{"formula": "GaCl3 adsorbed on silanol-terminated α-cristobalite SiO2(101), 4.9 single (non-geminal) silanols per nm²", "case": "coverage 0.61 × 10¹⁴ cm⁻², molecular state", "xc": "ωB97M-V//r²SCAN+rVV10", "remark": "the same calculation in r2SCAN+rVV10 missed its lab check; counts from the monomer, though the vapour can be largely dimers", "adsorption energy (negative if bound) [eV]": -1.27}
{"formula": "VCp2 adsorbed on hydroxylated α-Al2O3(0001), with 15.3 bridging OH per nm²", "case": "coverage 0.73 × 10¹⁴ cm⁻², molecular state", "xc": "RPBE-D3//r²SCAN+rVV10", "remark": "not checked against measurements", "adsorption energy (negative if bound) [eV]": -0.84}
{"formula": "SiMe3(OMe) adsorbed on Si(100)-(2×1), with one Cl on each dimer atom", "case": "coverage 0.85 × 10¹⁴ cm⁻², molecular state", "xc": "RPBE-D3//r²SCAN+rVV10", "remark": "not checked against measurements", "adsorption energy (negative if bound) [eV]": -0.34}
{"formula": "RuO4 adsorbate on a hydroxylated monoclinic HfO2(-111) surface with terminal and bridging OH coverages of 2.3 and 2.3 per nm², respectively", "case": "coverage 0.76 × 10¹⁴ cm⁻², molecular state", "xc": "rev-vdW-DF2//r²SCAN+rVV10", "remark": "not checked against measurements", "adsorption energy (negative if bound) [eV]": -1.07}
{"formula": "atomic Cl adsorbed on Mo/N-terminated β-Mo2N(001)", "xc": "RPBE//rev-vdW-DF2", "remark": "the same calculation in rev-vdW-DF2 missed its lab check", "adsorption energy (negative if bound) [eV]": -3.66, "formation energy (against HCl(g) and H2(g)) [eV]": -1.46}
{"formula": "Si3H8 adsorbed on the Ni/Si termination of NiSi(111)", "xc": "rev-vdW-DF2", "remark": "this method missed its lab check; some starts fell apart, so it may be short-lived", "adsorption energy (negative if bound) [eV]": -0.60, "formation energy (against SiH4(g) and H2(g)) [eV]": -0.44}
{"formula": "aniline adsorbed on β-Si3N4(0001) with 6.0 NH2 and 6.0 NH per nm²", "case": "coverage 0.67 × 10¹⁴ cm⁻², molecular state", "xc": "RPA@PBEsol//r²SCAN+rVV10", "remark": "not checked against measurements", "adsorption energy (negative if bound) [eV]": -0.49}
{"formula": "atomic Zn adsorbed on Ru(0001)", "xc": "RPBE//rev-vdW-DF2", "remark": "the same calculation in rev-vdW-DF2 missed its lab check", "adsorption energy (negative if bound) [eV]": -1.18, "formation energy (against Zn(s)) [eV]": -0.45}